Simulation summary

crystal	space group	case	functional	remark	work function [eV]
(0 1 0) TiIrO<sub>4</sub> surface	Cmmm	9.8 Å thick	DFT (PBE)	-	5.86
Ti	-	(0001) film, about 12 Å thick, with Cu for the outermost Ti	DFT (PBEsol)	-	3.73
(1 0 0) ScNbSi<sub>2</sub> surface	Pmn2<sub>1</sub>	5.5 Å thick	rVV10	-	4.03
(10-10) Ni<sub>2</sub>P surface	P-62m	5.0 Å thick	DFT (r2SCAN)	-	4.92
(1 0 1) TaP<sub>4</sub> surface	P4/mmm	10.8 Å thick	AM05	-	4.57
(1 0 0) AgIn surface	C2/m	11.9 Å thick	DFT (PBEsol)	doubtful: the cells may differ in a second way, such as a distortion that only some of them made, so their differences needn't come from the stated change	4.15
(1 1 0) PtSn4-type IrSn<sub>4</sub> surface	-	8.5 Å thick	DFT (PBE)	-	4.19
(0001) Mn<sub>3</sub>Ir surface	P6<sub>3</sub>/mmc	7.9 Å thick	DFT (PBE)	doubtful	4.81
(11-20) HfNb<sub>2</sub> surface	P-3m1	7.1 Å thick	r2SCAN+rVV10	-	4.71
(11-20) NiCuAl<sub>3</sub> surface	P-3m1	6.1 Å thick	DFT (r2SCAN)	-	4.79
(0 0 1) HfPdSi surface	Pnma	3.8 Å thick	DFT (PBE)	-	3.57
Hf3ZrN4	Imm2	(100) surface, 7.9 Å film	DFT (PBE)	-	3.97